Computed values

Formula, Space group, System, Method, Result, measured
CrSCl, Pmmn, -, r2SCAN+rVV10, E_f -1.30 eV atom⁻¹, -
InFeCs2F6, No. 225, -, r2SCAN, calculated density 4.76 g/cm³; atomization energy per atom 4.04 eV atom⁻¹, -
VKSi2O6, No. 15, -, r2SCAN+U, E_AFM − EFM at the same geometry 0.7 meV per magnetic atom; Δ(E_↑↓ − E_↑↑) per 1% increase in cell volume -0.02 meV per magnetic atom; relative volume excess of the ferromagnetic state over the antiparallel spin state 0.00 %; moment magnitude with parallel spin alignment relative to that with antiparallel alignment 1.00; unsigned change in the stabilisation energy of parallel over antiparallel spins under +1% volumetric strain 0.02 meV per magnetic atom; magnitude of the volume change needed to make the two magnetic orders degenerate 29.1 %, -
MnCoK2F6, No. 225, -, r2SCAN, magnetic moment per atom 0.20 Bohr magnetons per atom, -
ScYbAs, No. 139, -, r2SCAN+rVV10, E_f -1.16 eV atom⁻¹, -
VSiB, Cmcm, -, r2SCAN, bulk elastic modulus 239 GPa, -
NiMnLaGe2, No. 119, -, r2SCAN, E_f -0.67 eV atom⁻¹, -
Cu3NaTe2, No. 166, -, r2SCAN+D3, E_f -0.28 eV atom⁻¹, -
La2KI5, No. 140, -, HSE06, calculated VBM–CBM gap 0.79 eV, -
CeCaF6, No. 38, no spin, r2SCAN, calculated density 4.80 g/cm³; atomization energy per atom 5.45 eV atom⁻¹, CeCaF6 (hexagonal): density = 5 g/cm³ (experimental density)
V2Fe3O10, No. 2, -, r2SCAN+U, mean atomic volume 12.1 Å³ per atom, -
FeMnLiF6, No. 4, -, r2SCAN+U, magnetic moment per atom 0.00 Bohr magnetons per atom, -